DFT results

## hydrolysis of the Si–Ge bond in the SiGe cluster model Si(GeH$_{3}$)$_{2}$(OH)-GeH$_{3}$ by H2O in aqueous solution, 3 additional explicit water molecules, pure water, direct pathway without an adduct, not the lowest path found
r2SCAN-D4/SMD//B3LYP-D4 results
remark: this method missed its lab check; ωB97M-V's barriers for Ge and SiGe are far above those from measured etch rates
Gibbs energy barrier at 25 °C (largest rise from the reactants or any minimum reached first): 83.0 kJ/mol

## AlMe3 adsorbed on GaAs(100)-(2×2), ending in As dimers with one H each, not dissociated, surface concentration 0.78E14 cm-2
ωB97M-V//r2SCAN+rVV10 results
remark: not checked against measurements; counts from the monomer, though the vapour can be largely dimers
adsorption energy (negative if bound): -0.95 eV

## adsorbate-free Ge(001)-(2×1) strained biaxially by −1.5% in the surface plane, reaction BH3(g) → BH2* + H* (dissociative adsorption) at the two atoms of one dimer (bare Ge and bare Ge), 2.48 nm² surface cell
r2SCAN+rVV10 results
remark: this method missed its lab check on barriers
activation barrier (from the adsorbed state): 0.13 eV
transition-state energy (relative to the separated reactants): -1.33 eV

## initially bare Al(110), after adsorbing 8.9 N per nm², reaction N(g) → N(surface), 0.90 nm² cell
RPBE//r2SCAN+rVV10 results
remark: r2SCAN+rVV10 missed its lab check; a rebuilt layer, which a real surface needn't reach
mean reaction energy (from zero up to this coverage): -6.43 eV

## the gas-phase dissociation Zr(vinyl)(OMe)3 → Zr(OMe)3 + C2H3
PBE0-D3(BJ)//ωB97X-D3(BJ) results
remark: not checked against measurements
bond dissociation energy at 0 K: 3.32 eV

## gaseous PCl2(NEtMe), name: dichloro(ethylmethylamino)phosphine
ωB97M-V without VV10//ωB97X-D3(BJ) results
remark: not checked against measurements
mean static electronic polarizability: 15.0 Å³

## amorphous SiOCN with 11 at.% H (Si$_{40}$O$_{40}$N$_{18}$C$_{10}$H$_{14}$ model), reaction Si-N + NH3 → Si-NH2 + H-N of one molecule with one Si-N bond, cleavage of one typical 1.77 Å bond between the attacked Si (bonded to 1 O, 3 N) and N (bonded to 3 Si, at 119° and 122° to the cleaved bond)
r2SCAN on r2SCAN+rVV10 geometries results
remark: the same calculation in r2SCAN+rVV10 missed its lab check on reaction energies; the glass is a bond-switching model
reaction energy (from the free gas and the empty glass, negative if favourable): 1.50 eV

## the aqueous cleavage of the Si-O bond of Si(OH)3-OSi(OH)3 (a cluster model of SiO2) by OH⁻ with N(CH3)4⁺, 3 further explicit waters, etchant at 1 mol/L, its parts already together, associative path
ωB97M-V/C-PCM//B3LYP-D4 results
remark: this method missed its lab check; the change with temperature is unreliable
log10 of the Eyring rate per bond in s⁻¹ (80 °C, 1 mol/L of preassociated etchant): 4.3

## SiFI adsorbed on CsCl-type RuSi(110) with Ru/Si termination
rev-vdW-DF2 results
remark: this method missed its lab check
formation energy (against HF(g), SiH4(g), HI(g) and H2(g)): -3.06 eV

## sinoite (disilicon dinitride oxide), defect pair of H at an interstitial site and an Al atom occupying a Si lattice site, charge 0, C1 symmetry, local vibrational mode: the highest of 2, mainly a stretch of N-H
RPBE at r2SCAN's lattice results
harmonic wavenumber: 3265 cm-1

## the third intermediate in the aqueous cleavage of the Si-O bond of SiF2-O in the ring SiF2O(SiH2O)4 (a cluster model of SiO2) by F⁻, 3 further explicit waters, etchant at 1 mol/L, associative path; at this point: adduct
ωB97M-V/SMD//B3LYP-D4 results
Si-O Wiberg bond order (bond to the leaving group): 0.33
intrinsic atomic orbital charge on the central Si: 1.93 e
intrinsic atomic orbital charge on the leaving O: -0.84 e

## isolated neutral La–Ir diatomic system, lowest-energy state found, zero impact parameter, as a function of c.m. collision energy
scalar-relativistic r2SCAN results
remark: not checked against measurements; r2SCAN's free La atom has a configuration that isn't the lowest in ωB97M-V; lacks spin-orbit coupling, which matters here
distance of closest approach (at 1 eV): 1.719 Å
distance of closest approach (at 3 eV): 1.684 Å
distance of closest approach (at 10 eV): 1.595 Å
distance of closest approach (at 30 eV): 1.449 Å
distance of closest approach (at 100 eV): 1.232 Å
distance of closest approach (at 300 eV): 1.012 Å